DFT results

Compound & Symmetry & System & Method & Remark & Result \\
\hline
P4 Sr3 & No. 43 & - & strained cells' stresses (r2SCAN+rVV10) & - & longitudinal elastic constant supplied to AMSET 88 GPa \\
Al1 Lu3 O6 & No. 148 & - & HSE06 & - & computed E$_g$ (direct) 6.31 eV; computed energy gap including spin-orbit interaction 6.11 eV \\
ordered Cd$_{0.2}$Zn$_{0.8}$Se & No. 119 & - & derived from AMSET without the carriers' screening of phonons (r2SCAN's bands fitted to HSE06's, with spin-orbit coupling), and from the phonons' Boltzmann equation (r2SCAN) & - & peak n-type ZT at 900 K with the lattice thermal conductivity scaled from 300 K 0.196 \\
Co6 Ge6 Ti1 & No. 191 & - & r2SCAN+DMFT at 600 K with a fixed double counting & with mostly assumed scattering & paramagnetic-state electron thermal conductivity at 600 K from dynamical mean-field theory 20.6 W m⁻¹ K⁻¹ \\
Ga3 Y1 Zr1 & No. 63 & - & r2SCAN & - & bulk modulus B 96 GPa \\
Zn5Se4S & I-4 & (132) surface & r2SCAN+rVV10 & - & surface energy γ 0.6 J/m² \\
C1 N1 Zr4 & No. 74 & (001) slab & r2SCAN & - & surface energy γ 1.7 J/m² \\
O3 P1 Rb1 & No. 62 & - & the Bethe-Salpeter equation (on r2SCAN's bands, from G0W0's gap) & - & computed energy of the lowest optically active exciton (with E$_g$ from G0W0) 7.37 eV \\
Ba2ZnO3 & C2/c & - & r2SCAN0 & - & computed E$_g$ (direct) 5.59 eV; theoretical density 6.24 g/cm³; decomposition energy (negative if stable) -25 meV/atom \\
IrCu3 & Pnma & - & r2SCAN & - & bulk modulus B 203 GPa \\
In3 Se4 & No. 164 & - & r2SCAN & - & net magnetic moment μ 0.0 Bohr magnetons per atom \\
Al2 O6 Sr3 & No. 4 & - & HSE06 & without LO-TO splitting & ω$_{max}$(Γ) 854 cm^-1 \\